H-terminated AlN(0001) apart from the reaction site, reaction GeH4(g) + NH2* → NH(GeH3)* + H2(g) (exchange with a surface group; the two bonds swap partners) at a surface Al atom, three-quarters of the surface atoms H-terminated, an adjacent Al among them, A = 1.00 nm² per cell
functional: r2SCAN+rVV10
remark: the surface rearranged as it relaxed
product-state bond length of the newly formed Ge–N bond: 1.92 Å